DFT results

Within r2SCAN-D4//ωB97X-D3(BJ), the gas-phase dissociation ReO3Me → ReO3 + CH3 (remark: not checked against measurements) is found to have a BDE(0 K) of 3.40 eV. the substitution step from [Si(OH)4] + C6H6O3 to [Si(C6H5O3)(OH)3] + H2O in water (ligand, in any protonation state: maltolate) was studied in r2SCAN-D4/SMD//B3LYP-D4 with 12 explicit outer waters (remark: not checked against measurements, and ωB97M-V/SMD's mean absolute error on binding constants is 1.8 log units), where its log10(Keq) at T = 25 °C equals -2.4. Within r2SCAN+rVV10+SOC, Os on Mo's site in free-standing monolayer 2H-MoTe2 (remark: such values missed their lab check) is found to have a transition level ε(+1/+2) measured from the VBM of -0.37 eV, a transition level ε(+1/+2) measured down from the CBM of 1.40 eV, a defect level ε(+2/+1) with respect to the vacuum level of -5.31 eV, a transition level ε(0/+1) measured from the VBM of 0.28 eV, a transition level ε(0/+1) measured down from the CBM of 0.76 eV and a defect level ε(+1/0) with respect to the vacuum level of -4.67 eV. Within HSE06, W on Si's site in diamond cubic Si (Fd-3m) (net spin 2 μB at charge 0 and 1 μB at charge -1) (remark: such energies were too low in their lab check) is found to have a vertical defect-to-conduction-band transition energy, initial charge -1 of 0.09 eV and a vertical photoluminescence energy for hole capture at charge -1 of 1.05 eV. A nickel interstitial defect (Ni_i) in 4H-SiC (4H polytype, charge +2, spin 1, about C3v symmetry, nucleus: Si with 4 C at 1.87 to 1.93 Å, 3.78 Å from the atom with the most spin, mean of 3 alike) was studied in PBEsol on HSE06 geometries, where its net spin within the atom's Voronoi cell equals 0.013 electrons. the gas-phase ion-pair formation e⁻ + MoO2(acac)2 → MoO2(acac)⁺ + acac⁻ + e⁻ (acac: acetylacetonato) was studied in PBE0-D3(BJ)//ωB97X-D3(BJ) (remark: not checked against measurements), where its 0 K thermochemical limit for the reaction equals 7.48 eV. Within RPBE on rescaled r2SCAN geometries, a free-standing (0001) nanofilm (thickness 2.41 nm) of hexagonal WC (P-6m2, no. 187) (17 atomic planes, both outermost planes W, [1-100] transport at 300 K) (remark: not checked against measurements) is found to have a G_ball/W of 10.1 G₀/nm, a ballistic conductance normalised to cross-sectional area of 0.322 ×10¹⁵ S/m², a ballistic G/A as a fraction of the bulk value of 1.17 and a CRTA conductivity divided by the bulk value at identical τ of 1.16. Within RPBE//rev-vdW-DF2, the reaction Rh(acac)(CO)2* → Rh(CO)2* + acac* on Rh(111) precovered with 5.1 H per nm² (1.57 nm² cell, acac: acetylacetonate) (remark: DFT didn't follow the whole path) is found to have an ETS − EIS, with the adsorbed reactant as initial state of 1.10 eV, a TS energy vs. gas-phase reactant of 0.43 eV and an ETS(covered) − ETS(clean), both relative to the gas phase of 0.20 eV.